Within RPBE at r2SCAN's lattice, the point defect Na_Ga in wurtzite gallium mononitride (space group P63mc) (-1 charge state, slightly distorted from C3v to Cs) is found to have an average Na–N bond length over 4 bonds to the defect Na of 2.189 Å.